| Compound | Case | Theory | Remark | Result |
|---|---|---|---|---|
| N on Si's site with added H near the interface of SiO2 on Si(001) (model 3) | 7.3 Å into the Si from interface 1 | HSE06 hybrid DFT | one site in one model; the passivant doesn't stay bonded at the defect; not checked against measurements | binding energy of H relative to a free H atom (positive if bound), charge state 0 before and after binding 2.93 eV; binding energy relative to an isolated H atom with the Fermi level at the Si valence band maximum (positive = bound) 2.60 eV; Eb vs. free H atom (EF at Si midgap, positive if bound) 2.93 eV; H binding energy with respect to the isolated atom, Fermi energy at the conduction-band edge of Si (positive if binding is favourable) 2.67 eV |
| Si vacancy with added H near the interface of HfSiO4 on Si(001) | 3.1 Å into the Si from interface 1, the upper (001) face of Si against HfSiO4 | r2SCAN meta-GGA | one site in one model; includes a wider rearrangement of the stack; the defect moves or rebonds away from this site; not checked against measurements | binding energy of H relative to a free H atom (positive if bound), charge state 0 before and after binding 2.01 eV; binding energy of H relative to a free H atom (positive if bound), charge state -1 before and after binding 2.45 eV; Eb vs. free H atom (EF at Si midgap, positive if bound) 2.01 eV; H binding energy with respect to the isolated atom, Fermi energy at the conduction-band edge of Si (positive if binding is favourable) 2.19 eV |